{"compound": "Pb₂CdWO₆", "space_group": "C2", "method": "r²SCAN", "computed bandgap [eV]": 2.74}
{"compound": "WRe₂C", "space_group": "Pnma", "method": "r²SCAN", "computed bandgap [eV]": 0.00}
{"compound": "Rb₂Te₃", "space_group": "Immm", "method": "r2SCAN+rVV10", "computed bandgap [eV]": 0.88}
{"compound": "LaSiP₃", "space_group": "P2₁", "method": "HSE06", "computed bandgap [eV]": 1.07}